First-principles data

DFT-HSE06 run on Cu₂Mg₃Rh (101̄0) surface (space group P3̄m1), 11.4 Å film finished: theoretical band gap = 0.00 eV